First-principles data

With DFT-PBE, we obtain for a PtNiSi<sub>2</sub>(100) slab (Pmn2<sub>1</sub>) (t<sub>film</sub> = 8.8 Å) an E<sub>surf</sub> of 1.58 J/m2. With PBE+D3(BJ), we obtain for a nanosheet of brucite (MgH<sub>2</sub>O<sub>2</sub>) (number of layers: 3) a cleavage energy of 0.62 J/m2. Calculations on a hcp Ni(0001) slab (P6<sub>3</sub>/mmc) (t<sub>film</sub> = 18.1 Å) with DFT-r2SCAN yield a net magnetic moment μ of 0.72 μB/atom. With DFT-HSE06, we obtain for a nanosheet of SnPt<sub>2</sub>S<sub>2</sub>Se<sub>4</sub> a computed band gap of 2.45 eV.